compound, functional, remark, energy change on adsorbing an isolated atom on the surface (negative if bound) [eV]
a single Au adatom on Ru(0001) under 3% of biaxial tension, r2SCAN+rVV10, this method missed its lab check on metal adatoms, -3.827
single Ru atom adsorbed on a pseudomorphic Co bilayer on Rh(111), DFT-PBEsol, the same calculation in r2SCAN+rVV10 missed its lab check on metal adatoms; it's partly embedded in the top layer; functionals disagree on its spin; the added element's arrangement is assumed, -6.096
isolated Ti adatom on strained Ag(111) (in-plane εxx = εyy = −1.5%), r2SCAN+rVV10, this method missed its lab check on metal adatoms, -2.492
Ge adatom on Al(111), RPBE, not checked against measurements, -3.320